First-principles data

We ran r²SCAN on a (001) slab of SrFeCoGe2 (space group I-4m2) (a half layer of Sr termination above Ge) and found that its work function φ is 1.70 eV.
We ran r2SCAN with HSE06 band edges on Na vacancy in NaBa3TaO6 (space group R-3c) (remark: further charges may be stable) and found that its zero-phonon energy for electron capture at a centre of charge 0 is 3.98 eV, its relaxation energy for electron capture in charge state 0 is 1.20 eV, its mean energy of the phonons coupled to electron capture by a center of charge 0 is 47 meV, its lower-bound Huang-Rhys factor for capture of an electron by the defect with charge 0 is 25.7, its classical nonradiative multiphonon (NMP) barrier for electron capture in charge state 0 is 1.62 eV and its emission maximum assuming radiative electron capture by a center of charge 0 is 2.79 eV.
We ran r2SCAN+rVV10 with HSE06 band edges on a Cr atom occupying a Sn lattice site in stannite Cu2CdSnTe4 and found that its number of unpaired electrons (q = 0) is 2 and its number of unpaired electrons (q = -1) is 3.
When a configurationally random alloy of Y5Si2.25Sn0.75 (space group P63/mcm) is calculated with r²SCAN, the enthalpy of formation is -0.79 eV per atom.
We ran r2SCAN+rVV10 on a (101) slab of Cu2InGaTe4 (space group I-42m) (a half layer of In termination above Te) and found that its work function φ is 5.04 eV.
When a (110) slab of BaSrHfSnO6 (space group F-43m) (a half layer of O termination above BaSrHfSnO2, from the bulk band edges) is calculated with HSE06, the ionisation energy is 7.33 eV.
When a random alloy of Hf0.5Mg0.5B2 (space group P6/mmm) is calculated with r²SCAN, the mean nearest-neighbor Hf–B bond distance is 2.50 Å and the mean nearest-neighbor Mg–B bond distance is 2.51 Å.
We ran r²SCAN on a Si atom occupying an Y lattice site adjacent to a Hf atom occupying an Y lattice site in cubic Y2O3 and found that its Eb for (Hf_Y-Si_Y) (q = +3) from Hf_Y (q = +1) + Si_Y (q = +2) (energy released on pairing) is -0.26 eV, its Eb for (Hf_Y-Si_Y) (q = +2) from Hf_Y (q = +1) + Si_Y (q = +1) (energy released on pairing) is -0.07 eV, its Eb for (Hf_Y-Si_Y) (q = 0) from Hf_Y (q = +1) + Si_Y (q = -1) (energy released on pairing) is 0.56 eV, its Eb for (Hf_Y-Si_Y) (q = -1) from Hf_Y (q = 0) + Si_Y (q = -1) (energy released on pairing) is 0.68 eV and its Eb for (Hf_Y-Si_Y) (q = -2) from Hf_Y (q = -1) + Si_Y (q = -1) (energy released on pairing) is 0.71 eV.
When Y2Fe2O7 (space group Fd-3m) is calculated with r2SCAN+U, the Fe–O nearest-neighbor distance is 1.95 Å and the Y–O nearest-neighbor distance is 2.17 Å.
When a (131) slab of GeSi15 (space group P-1) (GeSi15 termination above GeSi15) is calculated with r²SCAN, the γ_surf is 1.65 J/m².
We ran r²SCAN on the (111) surface of Pd2MnSn (space group Fm-3m) (ending in half a plane of Mn over Pd) and found that its local magnetic moment of the topmost Mn atoms is 4.27 μ_B.
We ran r²SCAN on the (100) surface of Sc5HfN4 (space group C2/m) (ending in Sc2N over ScHfN2) and found that its outward displacement of the outermost Sc atoms relative to the slab centre is -0.05 Å and its outward displacement of the outermost N atoms relative to the slab centre is -0.01 Å.